Simulation summary

Te8Se [C2], temperature: 300, bands: hse06, doping: 18 by r²SCAN's bands fitted to HSE06's (without spin-orbit coupling) → HSE06 bandgap used in the calculation (negative if the bands overlap) 0.93 eV
Ca2ReAgH6 [Fm-3m], temperature: 600, bands: hse06, doping: 21 by r²SCAN's bands fitted to HSE06's (without spin-orbit coupling) → HSE06 bandgap used in the calculation (negative if the bands overlap) 1.89 eV
Sr3PbTe4 [R-3m], temperature: 600, bands: hse06, doping: 21 by r²SCAN's bands fitted to HSE06's (without spin-orbit coupling) → HSE06 bandgap used in the calculation (negative if the bands overlap) 2.32 eV
cubic Na3As [Fm-3m], temperature: 600, bands: hse06, doping: 21 by r²SCAN's bands fitted to HSE06's (without spin-orbit coupling) → HSE06 bandgap used in the calculation (negative if the bands overlap) 0.89 eV
rhombohedral Bi3SbS6 [R-3m], temperature: 900, bands: hse06, doping: 19 by r²SCAN's bands fitted to HSE06's (without spin-orbit coupling) → HSE06 bandgap used in the calculation (negative if the bands overlap) 0.99 eV